According to optB86b-vdW on r²SCAN geometries, an Al-on-Mo substitution in dimolybdenum nitride (space group I4₁/amd, No. 141) (remark: not checked against measurements; the host's order may not be its lowest; the perfect host can distort, which makes this less sure; may not be converged with the cell's size) has a dissolution energy of Al with elemental bulk Al and Mo as reference states of -0.50 eV. At the transition-state theory on r²SCAN+rVV10 level, tetrakis(ethylmethylamido)hafnium adsorbed on a full inhibitor layer of trimethoxy(propyl)silane (bound by Si(nPr)(OMe)3 → SiC6H15O3* + ½ H2; 1.9 per nm²) on clean Ru(0001) surface (1.57 nm² surface unit cell) (remark: not checked against measurements; with estimated vibrations) shows an Arrhenius activation energy of molecular desorption at 250 °C of 0.79 eV, a log10(ν_des / s⁻¹) for desorption of the intact molecule at 250 °C of 20.4, a lg(k_des/s⁻¹), molecular desorption, T = 150 °C of 11.0 and a lg(k_des/s⁻¹), molecular desorption, T = 250 °C of 12.8. According to DFT-r2SCAN, wurtzite Al₀.₆₇Sc₀.₃₃N with Mg on 18.8% of the cation sites and compensating vacancies on 6.25% of the N sites (zero pressure, one Al₂₃Sc₁₆Mg₉N₄₅ SQS) has an open-circuit longitudinal sound velocity along the c axis of 7.60 km s⁻¹. At the RPBE//r²SCAN+rVV10 level, the etch step (*Ge)2GeBr2 + HBr(g) → (*Ge)GeBr3 + *GeH (HBr breaking the Ge-Ge back bond; once the site has reacted with 1 Br2) on (2×1)-reconstructed Ge(100) surface with each dimer atom capped by a single Br (1.28 nm² supercell) (remark: not checked against measurements; includes the strain of a crowded layer; one ligand starts as a bridge to another atom) shows an adsorption energy ΔE_ads of the unreacted species (more negative = more strongly bound) of 0.02 eV and a reaction energy from separated reactants to product at the most favorable site found of 1.43 eV. At the optB88-vdW//rev-vdW-DF2 level, AlClI adsorbed on the Al/Co-terminated CoAl(110) surface (remark: the same calculation in rev-vdW-DF2 missed its lab check; a bond is so stretched that an adsorbate may be little more than its pieces; some starts fell apart, so it may be short-lived) shows an E_f (vs. Al(s), HCl(g), HI(g), H₂(g)) of -4.70 eV. At the DFT-r2SCAN level, Si at the Σ9 (114)[1-10] symmetric tilt grain boundary in fcc Ir (most stable site, one solute atom per 1.25 nm²) shows a minimum Si-Ir distance from the solute of 2.43 Å, a Bader charge of the Si solute of 1.28 e and a Voronoi polyhedral volume of the Si solute atom of 14.7 Å^3. At the ωB97M-V/SMD//B3LYP-D4 level, the aqueous Si(OH)₂F-OSi(OH)₃ + F⁻ reaction (Si–O cleavage, SiO₂ cluster model) (associative pathway, 3 additional explicit waters, etchant concentration 1 mol/L) (remark: this method missed its lab check) shows a maximum Gibbs energy rise from the reactants or any minimum to a later transition state at 25 °C of 65.4 kJ/mol, a base-10 logarithm of the per-bond Eyring rate in s⁻¹ at 25 °C and an etchant concentration of 1 mol L⁻¹ of 1.3 and a decimal logarithm of the second-order Eyring rate coefficient per bond in dm³ mol⁻¹ s⁻¹ at 25 °C and infinite dilution of 3.7. According to CCSD(T)//ωB97X-D3(BJ), the gas-phase ion-pair formation e⁻ + nPrSH → CH2CH2SH⁺ (rearranged) + CH3⁻ + e⁻ (parent molecule: 1-propanethiol) (remark: not checked against measurements) has a thermochemical threshold Eth(0 K) of 10.40 eV. According to transition-state theory on HSE06-D3(BJ)//r²SCAN+rVV10, the etch step (*O)2SiF2 + CF2(g) → (*O)SiF2-CF2-*O (CF2 inserting into the Si-O back bond; once the site has reacted with 1 HF) on α-cristobalite SiO₂(101) with a single-silanol density of 4.9 × 10^14 cm⁻² (surface unit cell of 1.63 nm²) (remark: r2SCAN+rVV10 missed its lab check on barriers) has a lg(r/s⁻¹) per free surface site at 25 °C, starting from the gas at a pressure of 1 Torr of -5.1, a lg(r/s⁻¹) per free surface site at 250 °C, starting from the gas at a pressure of 1 Torr of -2.6, a lg(r/s⁻¹) per free surface site at 600 °C, starting from the gas at a pressure of 1 Torr of -1.1, a log10 of the rate constant (s⁻¹) from the adsorbed state at 25 °C of 0.0, a log10 of the rate constant (s⁻¹) from the adsorbed state at 250 °C of 4.7 and a log10 of the rate constant (s⁻¹) from the adsorbed state at 600 °C of 7.2. At the HSE06 (partly with r²SCAN force constants) + T-matrix and Boltzmann transport level, Cl on a lattice site in cubic diamond (carbon) (charge state +1, free-carrier scattering neglected, defect concentration 1 × 10²⁰ cm⁻³, T = 300 K, RTA) (remark: the same calculation in r2SCAN missed its lab check on dopants that give free carriers; from a small supercell, whose images affect the defect strongly) shows a frequency below which phonons contribute 50% of κL of 4.7 THz and a phonon mean free path at 50% cumulative thermal conductivity of 2000 nm. According to r²SCAN with HSE06 band edges, a Mo-on-Si substitution in hafnon (hafnium silicate) (remark: a further charge may be stable; the carriers may be the host's own; a charge may not be stable) has a minimum stable charge state of -4 e. At the one-shot HSE06 on r²SCAN+rVV10 orbitals and geometries level, a freestanding (001)-oriented Hf₀.₅Zr₀.₅O₂ thin film 6 cation layers thick, cut from the ferroelectric orthorhombic Pca2_1 phase (polar c axis, alternating Hf/Zr layers, bare surfaces named for the polarization before relaxation) (remark: not checked against measurements; the film left that phase as it relaxed, and what it became depends on the search; the k-mesh can miss a band edge) shows an ionization potential E_vac − E_VBM at the positively polarized surface of 8.07 eV, an E_vac − E_VBM at the negative polar surface of 8.12 eV, an electron affinity (EA) on the face with positive polarisation charge of 2.79 eV, an electron affinity (negative polarization face) of 2.84 eV and a calculated bandgap energy (counting any surface states) of 5.3 eV. At the r²SCAN+rVV10 level, a free-standing (100) film of 3 cation layers cut from monoclinic (P21/c) ZrO2 (bare) (remark: not checked against measurements) shows an avg. cation Bader charge, cation layer no. 1 from higher-vacuum-level surface of 2.59 e, an avg. cation Bader charge, cation layer no. 2 from higher-vacuum-level surface of 2.66 e and an avg. cation Bader charge, cation layer no. 3 from higher-vacuum-level surface of 2.60 e. According to DFT (LDA), polar orthorhombic (Pca21) ZrO2 with Sr on 6.25% of the cation sites and Mo on 6.25% of the cation sites (stress-free, one quasi-random Zr28Sr2Mo2O64 cell, single domain, axis 1 the long one and 3 along the polarization as counted from fluorite) (remark: not checked against measurements; functionals disagree widely) has an effective piezoelectric coefficient d33,f of a clamped film along c of -7.15 pm/V. According to DFT-r2SCAN, Cu substituting for Ni at the coincidence interface of NiAl(110) with O-terminated α-quartz SiO2(0001) (substituting for Ni 1.3 Å from the interface plane, one solute atom per 1.74 nm², matched at 15:8 surface cells, rotated by 30°, SiO2 strained by 2.9% and 0.8%) (remark: not checked against measurements; an idealized interface, with no sites tried inside the SiO2; the partner has distorted) has an energy of the segregated solute minus that of the solute on a substitutional site in bulk NiAl of -0.71 eV. According to HSE06 on r²SCAN geometries, a Zn atom (bonded to 6 O; to 4 O without the defect; 2.86 Å from the defect) at interstitial H (charge -1; as H on metal; nearest metals Ga at 1.5 Å, Zn at 2.5 Å, In at 2.6 Å, Zn at 2.9 Å and In at 3.3 Å) in amorphous InGaZnO4 (cooled at 270 K/ps) (remark: such values missed their lab check; a learned potential made the glass; usually not the lowest form at this charge) has a ⁶⁷Zn quadrupole coupling constant (C_Q) of 11.6 MHz. At the B2GP-PLYP-D3(BJ)//ωB97X-D3(BJ) level, the dissociation of FeBr₂(CO)₄ into FeBr(CO)₄ and Br in the gas phase (remark: not checked against measurements; the double hybrid and the other functionals disagree) shows a dissociation energy at 0 K of 1.33 eV. According to DFT-r2SCAN, layered hexagonal AlN alloyed with Cr (4.17% of the cation sublattice), flat layers imposed (zero pressure, one Al₄₆Cr₂N₄₈ SQS) (remark: not checked against measurements) has a unit-cell edge length a of 3.303 Å and a c-axis lattice parameter of 4.134 Å. At the PBE0-D3(BJ) level, the gas-phase reaction TeH(CF3) → TeH + CF3 shows a length of the Te-C bond to the dissociating ligand before dissociation of 2.173 Å, a Σ(Wiberg-Mayer bond orders) to the leaving ligand of 0.92, a relaxed force constant of the bond that breaks of 206 N/m, a Q_Bader(L), L = leaving ligand, reactant geometry of -0.32 e and a vertical electronic dissociation energy (unrelaxed fragments) of 244 kJ/mol. According to HSE06//r²SCAN+rVV10, initially bare anatase TiO2(101), after adsorbing 0.9 HCl per nm² (1.16 nm² cell) has an E_HOMO of the slab (vs. vacuum level) of -8.44 eV and a vacuum-aligned CBM energy of the slab of -4.88 eV. According to ωB97M-V/C-PCM//B3LYP-D4, the aqueous cleavage of the Si-O bond of Si(OH)2-O in the ring Si(OH)2O(SiH2O) (a cluster model of strained SiO2) by water (helped by H3PO4) (3 further explicit waters, etchant at 1 mol/L, associative path) (remark: this method missed its lab check; in ωB97M-V/SMD it lies below a neighboring minimum, so is no barrier from that side) has a ΔG(separated reactants → TS2) for Si–O bond cleavage with 3 transfers of H at 25 °C of 17.9 kJ/mol. According to r²SCAN on HSE06 geometries, the P-vacancy pair (P_Si–V_C) in 4H-silicon carbide (4H polytype, charge 0, spin 1/2, on the quasi-cubic site of C and the quasi-cubic site of Si, about Cs symmetry, nucleus: Si with 4 C at 1.88 to 1.89 Å, 3.06 Å from the atom with the most spin, mean of 2 alike) has a spin density integrated over the atom's Voronoi cell of 0.018 electrons. At the DD-r²SCAN level, a Fe-on-Ga substitution in wurtzite gallium nitride (ground-state configuration in each charge state) (remark: not checked against measurements) shows a relaxation volume in charge state 0 of 1.1 Å^3, a formation energy sensitivity to equibiaxial tensile strain in the (001) plane for the defect with charge 0, ∂E_form/∂ε of -27 meV/% and a ∂E_form/∂ε for [100] uniaxial loading with free lateral relaxation, tensile strain positive, charge 0 of -9 meV/%. According to scalar-relativistic ωB97M-V, an isolated neutral Sc–Zn atom pair (lowest-energy spin-unrestricted solution found) (remark: unlike r2SCAN's) has a difference between the numbers of majority- and minority-spin electrons at 0.45 Å of 1, a difference between the numbers of majority- and minority-spin electrons at 2.4 Å of 1 and a difference between the numbers of majority- and minority-spin electrons at 2.6 Å of 1.